First-principles data

a-InGaZnO4 (low density, 4.75 g/cc), In atom (bonded to 5 O; 3.92 Å from the defect) at an O vacancy (charge 0; the missing O was bonded to 1 In, 2 Ga and 1 Zn; nearest metals Ga at 1.6 Å, In at 2.1 Å, Ga at 2.2 Å, Zn at 2.5 Å and Ga at 2.9 Å) by HSE06 on r²SCAN geometries (remark: such values missed their lab check, which had only other elements; a learned potential made the glass) → ¹¹⁵In quadrupole coupling C_Q (eQV_zz/h) -195 MHz